DFT results

Ti3Ir2NiIn2Si (Amm2); N12; calculated band gap: 0.00 eV